First-principles data

SrSbNO2 (I4/mcm, #140) | DFT (r2SCAN) (remark: doubtful) | electronic density of states near the Fermi level (within about 0.4 eV): 0.082 states/eV per atom
AlB2N3 (P3m1, #156) | DFT (r2SCAN) (remark: doubtful: the average over energy may be far from the value at the Fermi level itself, and can even change the other way) | electronic density of states near the Fermi level (within about 0.4 eV): 0.170 states/eV per atom